DFT results

melt-quenched amorphous Si–C–N–H (24 at.% Si, 23 at.% C, 11 at.% N and 42 at.% H, mass density 2.406 g cm⁻³)
functional: r2SCAN meta-GGA
remark: a learned potential made the glass
ε(0): 7.10

melt-quenched amorphous Si0.5B0.45Li0.05O1.7
functional: r2SCAN meta-GGA
remark: a learned potential made the glass
ε(0): 3.84

74.2SiO2·13.2Y2O3·6.3Al2O3·6.3B2O3 glass
functional: r2SCAN meta-GGA
remark: a learned potential made the glass
ε(0): 6.96

amorphous Si52K30Na18 oxide
functional: r2SCAN meta-GGA
remark: a learned potential made the glass
ε(0): 5.96

amorphous Si22In20Se58
functional: r2SCAN meta-GGA
remark: a learned potential made the glass
ε(0): 12.7

melt-quenched amorphous Ga0.83Hf0.17O1.585
functional: r2SCAN meta-GGA
remark: a learned potential made the glass
ε(0): 12.0

melt-quenched amorphous Ge0.07Sb0.23Se0.2S0.5
functional: r2SCAN meta-GGA
remark: a learned potential made the glass
ε(0): 14.2

melt-quenched amorphous Si0.58B0.34Al0.08O1.79
functional: r2SCAN meta-GGA
remark: a learned potential made the glass
ε(0): 4.02